DFT results

Compound & Symmetry & Case & Theory & Result \\
\hline
Al$_3$Sb$_2$As(11-20) surface & P3m1, No. 156 & 4.3 Å thin film & HSE06@PBE & VBM depth below vacuum 5.65 eV \\
AgBiSCl$_2$(100) surface & Cmcm, No. 63 & 6.0 Å thin film & PBE0@PBE & electron affinity 3.65 eV \\
CsMn$_2$P$_2$(101) surface & I4/mmm, No. 139 & 3.7 Å thin film & DFT-LDA & net spin moment 1.28 μB per atom \\
InGaTe2 & I222 & - & DFT-LDA & volume per atom 27.8 Å³ per atom \\